AgHg₂AlS₄ in #121, Hᵢ; the study of a defect (r²SCAN, against HSE06's band edges); defect's formation energy in mid-gap, under the growth that favours it 0.67 eV